According to r²SCAN, hexagonal CaIr5 (P6/mmm) has a calculated band-gap energy of 0.0 eV.

At the SCAN level, orthorhombic Li2Al2SeS3 (Amm2) (P1 ordering, 50% unlike pairs) shows a calculated band-gap energy of 1.3 eV.